Within r²SCAN+rVV10, H-adsorbed NiAl(110) (θ = 8.7 H/nm², initially adsorbate-free surface) (A = 0.92 nm² per surface cell) is found to have an average Bader charge, before surface modification, on surface Al atoms that receive 1 added H of 1.51 e, a mean net atomic charge (Bader) after modification, surface Al with 1 added H neighbors of 1.80 e, an initial mean bond distance to back-bonded Ni neighbours, intact bonds, for surface Al that takes up 1 added H of 2.508 Å and a ⟨d(Al–Ni)⟩ of the intact back bonds after modification for surface Al bonded to 1 of the added H atoms of 2.467 Å. a rearranged form of bare C54-TiSi2(001), after adsorbing 7.7 Cl per nm² (1.57 nm² cell) was studied in r²SCAN+rVV10 (remark: a rebuilt layer, which a real surface needn't reach), where its average Bader charge, before surface modification, on surface Si atoms that receive 1 added Cl equals -0.60 e, its mean net atomic charge (Bader) after modification, surface Si with 1 added Cl neighbors equals -0.04 e, its mean length of the intact back bonds to Si, Ti before the modification (surface Si bonded to 1 Cl of the added atoms) equals 2.599 Å and its mean length of the intact back bonds to Si, Ti after the modification (surface Si bonded to 1 Cl of the added atoms) equals 2.673 Å. Within r²SCAN+rVV10, the hydroxylated (001) surface of anatase TiO₂, carrying 4.7 terminal OH per nm², with 3.1 HF per nm² adsorbed (A = 1.28 nm² per surface cell) is found to have an average Bader charge, before surface modification, on surface Ti atoms that receive 1 added F of 2.32 e, a mean net atomic charge (Bader) after modification, surface Ti with 1 added F neighbors of 2.36 e, an initial mean bond distance to back-bonded O neighbours, intact bonds, for surface Ti that takes up 1 added F of 1.914 Å and a ⟨d(Ti–O)⟩ of the intact back bonds after modification for surface Ti bonded to 1 of the added F atoms of 1.921 Å. initially bare monoclinic HfO2(-111), after replacing 1.5 O per nm² by 2 Cl each (1.31 nm² cell) was studied in r²SCAN+rVV10, where its average Bader charge, before surface modification, on surface Hf atoms that receive 1 added Cl equals 2.69 e, its mean net atomic charge (Bader) after modification, surface Hf with 1 added Cl neighbors equals 2.69 e, its initial mean bond distance to back-bonded O neighbours, intact bonds, for surface Hf that takes up 1 added Cl equals 2.153 Å and its ⟨d(Hf–O)⟩ of the intact back bonds after modification for surface Hf bonded to 1 of the added Cl atoms equals 2.141 Å. Within r²SCAN+rVV10, O-adsorbed monolayer MoS₂ at a coverage of 0.7 O nm⁻² (A = 1.40 nm² per surface cell) is found to have an average Bader charge, before surface modification, on surface S atoms that receive 1 added O of -0.66 e, a mean net atomic charge (Bader) after modification, surface S with 1 added O neighbors of 0.55 e, an initial mean bond distance to back-bonded Mo neighbours, intact bonds, for surface S that takes up 1 added O of 2.403 Å and a ⟨d(S–Mo)⟩ of the intact back bonds after modification for surface S bonded to 1 of the added O atoms of 2.372 Å. Within r²SCAN+rVV10, WZ-ZnO(101̄0) (clean surface + 17.9 H_ads per nm²) (A = 1.34 nm² per surface cell) (remark: a rebuilt layer, which a real surface needn't reach) is found to have an initial mean Bader charge on lifted surface O with 1 bonds to added H of -1.27 e, a post-modification mean Bader charge, lifted surface O bonded to 1 added H of -1.24 e, an average length of the intact O–Zn back bonds before surface modification (lifted surface O bonded to 1 added H) of 1.912 Å and an average length of the remaining back bonds to Zn on the modified surface, for lifted surface O binding 1 added H of 1.949 Å. Within r²SCAN+rVV10, a slab of Mo(110) with preadsorbed O (0.50 ML, 2×1 pattern, threefold hollow positions) and 10.7 Cl atoms subsequently adsorbed per nm² (A = 1.12 nm² per surface cell) (remark: a rebuilt layer, which a real surface needn't reach) is found to have an initial mean Bader charge on lifted surface Mo with 4 bonds to added Cl of 0.37 e, a post-modification mean Bader charge, lifted surface Mo bonded to 4 added Cl of 1.81 e, a mean length of the intact back bonds to Mo, O before the modification (lifted surface Mo bonded to 4 Cl of the added atoms) of 2.532 Å and a mean length of the intact back bonds to Mo, O after the modification (lifted surface Mo bonded to 4 Cl of the added atoms) of 2.606 Å. Within r²SCAN+rVV10, initially clean Al(100) after adsorption of 9.4 F atoms per nm² (A = 1.27 nm² per surface cell) (remark: a rebuilt layer, which a real surface needn't reach) is found to have an initial mean Bader charge on lifted surface Al with 5 bonds to added F of 0.00 e, a post-modification mean Bader charge, lifted surface Al bonded to 5 added F of 2.64 e, a mean length before the modification step of the back bonds to aluminum that remain intact, at a lifted surface aluminum atom bonded to 5 of the added fluorine atoms of 2.821 Å and a post-modification mean bond distance of intact back bonds to Al for lifted surface Al coordinated by 5 added F of 2.872 Å. hydroxylated α-quartz SiO₂(0001) (9.7 geminal silanols/nm²) after adsorption of 4.2 HCl/nm² (A = 1.44 nm² per surface cell) was studied in r²SCAN+rVV10, where its average Bader charge, before surface modification, on surface Si atoms that receive 1 added Cl equals 3.35 e, its mean net atomic charge (Bader) after modification, surface Si with 1 added Cl neighbors equals 3.29 e, its initial mean bond distance to back-bonded O neighbours, intact bonds, for surface Si that takes up 1 added Cl equals 1.620 Å and its ⟨d(Si–O)⟩ of the intact back bonds after modification for surface Si bonded to 1 of the added Cl atoms equals 1.609 Å. Within r²SCAN+rVV10, 4H-SiC(0001), with one H on each top Si atom, after adsorbing 3.1 HCl per nm² (A = 0.98 nm² per surface cell) (remark: a rebuilt layer, which a real surface needn't reach; on the hexagonally stacked one of this polytype's two terraces) is found to have a mean Bader charge before the modification (lifted surface Si bonded to 1 Cl and 1 H of the added atoms) of 2.87 e, a mean Bader charge after the modification (lifted surface Si bonded to 1 Cl and 1 H of the added atoms) of 2.86 e, a mean length of the intact back bonds to C before the modification (lifted surface Si bonded to 1 Cl and 1 H of the added atoms) of 1.879 Å and a mean length of the intact back bonds to C after the modification (lifted surface Si bonded to 1 Cl and 1 H of the added atoms) of 1.891 Å. Within r²SCAN+rVV10, the otherwise clean (101̄0) surface of β-Si₃N₄ at an adsorbed HCl coverage of 6.8 nm⁻² (A = 1.32 nm² per surface cell) (remark: a rebuilt layer, which a real surface needn't reach) is found to have an initial mean Bader charge on lifted surface Si with 3 bonds to added Cl of 3.11 e and a post-modification mean Bader charge, lifted surface Si bonded to 3 added Cl of 3.06 e. Within r²SCAN+rVV10, amorphous InGaZnO₄ with 6.0 HBr nm⁻² adsorbed on the clean surface (A = 1.16 nm² per surface cell) (remark: a rebuilt layer, which a real surface needn't reach; one patch of a glass that a learned potential made) is found to have an average Bader charge, before surface modification, on surface Zn atoms that receive 1 added Br of 1.29 e, a mean net atomic charge (Bader) after modification, surface Zn with 1 added Br neighbors of 1.28 e, an initial mean bond distance to back-bonded O neighbours, intact bonds, for surface Zn that takes up 1 added Br of 1.943 Å and a ⟨d(Zn–O)⟩ of the intact back bonds after modification for surface Zn bonded to 1 of the added Br atoms of 1.990 Å.